| Crystal | Symmetry | Case | Theory | Remark | Result | experiment |
|---|---|---|---|---|---|---|
| TiO2 (anatase) | - | - | PBE | - | unit-cell edge length a 3.803 angstrom; lattice constant c 9.712 angstrom; crystal density 3.777 g/cm3; mean nearest-neighbour (NN) spacing 1.948 angstrom | a = 3.785, c = 9.514 Å (anatase), density 3.9 g/cm³ (anatase, theoretical density) |
| ordered Ge0.5Si0.5O2 | Cmmm | - | LDA | - | average ε_∞ 3.903; mean long-wavelength refractive index 1.976 | - |
| Na2NiO2 | Immm | - | SevenNet-l3i5 (machine-learned potential) | - | energy difference ΔE with respect to the P-3m1 phase -113.5 meV/atom | - |
| Y4PSe3 | Pm-3m | at the lattice parameters of Y4PS3 | PET-MAD-S 1.6 (machine-learned potential) | - | G_H 45.68 GPa; E_VRH 120.0 GPa; elastic tensor component C11 276.8 GPa; elastic tensor component C12 22.51 GPa; elastic tensor component C44 19.16 GPa | - |
| TiZn2 | I4/mmm | - | PW91 | - | density of states within about 0.4 eV of the Fermi energy 0.665 states/eV per atom | - |
| CsCl-type RbCl | - | (110) plane strained biaxially by -1.2% | RPBE | - | energy relative to the unstrained structure 0.619 meV/atom; average in-plane stress (tensile positive) -0.256 GPa | - |
| WMoSe2Te2 | - | two-dimensional (2D) nanosheet | PBEsol+SOC | doubtful: it includes the strain energy of another functional's geometry | heat of formation -0.35 eV atom⁻¹ | - |
| Cd3BN3 | P4/mmm | - | rVV10 | - | density of states within about 0.2 eV of the Fermi energy 0.091 states/eV per atom | - |
| ScAlN2 | R3m | +1.5% biaxial strain in the (10-10) plane | PBEsol | doubtful | harmonic average of the effective mass of holes over crystal directions 2.125 m_e | - |
| PbTiO3 | P4mm | - | MACE-MPA-0+D3(BJ) (machine-learned potential) | - | energy difference ΔE with respect to the Pm-3m phase -17.92 meV/atom | - |
| W2MoO9 | Cmmm | - | PBEsol | doubtful: it includes the strain energy of another functional's geometry | heat of formation -2.16 eV atom⁻¹ | - |
| Ta2ZrCN2 | Pm | on the lattice of Ta2NbCN2 | PBE | - | mean nearest-neighbour (NN) spacing 2.094 angstrom; average nearest-neighbor distance at the 6-coordinate Zr site 2.236 angstrom | - |
| MgCd2STe2 | Imm2 | (100) plane strained biaxially by +1% | PBE | - | unit-cell edge length a 4.451 angstrom; lattice parameter b 4.558 angstrom; lattice constant c 18.91 angstrom; crystal density 4.644 g/cm3; mean nearest-neighbour (NN) spacing 2.700 angstrom; smallest first-neighbour distance of magnesium 2.529 angstrom | - |
| Hf5SiN8 | R-3m | - | MACE-MPA-0+D3(BJ) (machine-learned potential) | - | softest optical mode frequency at q = 0 (negative if unstable) 51.06 cm^-1 | - |
| C40 CrSi2 | P6222 | - | LDA | - | calculated lowest direct band-gap energy E_dir 0.508 eV | smallest direct gap 0.67 eV (optical absorption) |
| SnCO4 | Cc | - | r2SCAN+rVV10 | doubtful: it includes the strain energy of another functional's geometry | heat of formation -1.35 eV atom⁻¹ | - |
| VGeSi | I4mm | - | PBE | - | V/N 13.9 Å3/atom | - |
| ordered IrGe0.125Si0.875 | Cm | at the lattice parameters of Ni8GeSi7 | r2SCAN | - | density of states within about 0.4 eV of the Fermi energy 0.304 states/eV per atom | - |
| Sr3HfSnO7 | I4mm | - | CHGNet 0.3.0 (machine-learned potential) | - | softest optical mode frequency at q = 0 (negative if unstable) -100.2 cm^-1 | - |
| K3Cl2I | P-6m2 | under 6 GPa pressure | HSEsol | - | calculated lowest direct band-gap energy E_dir 4.467 eV | - |
| Hf5AlSiC3 | R3m | - | AM05 | - | density of states within about 0.2 eV of the Fermi energy 0.308 states/eV per atom | - |
| 2H-CuInO2 | P63/mmc | - | r2SCANh | - | calculated lowest direct band-gap energy E_dir 2.182 eV | - |
| Sb4Ga3As7 | R3m | - | LDA | doubtful: it includes the strain energy of another functional's geometry | heat of formation 0.04 eV atom⁻¹ | - |
| Al6MoO12 | R-3 | applied [11-20]–[1-100] shear of +2.25% | LDA | doubtful | conduction-band effective mass 6.10 m_e | - |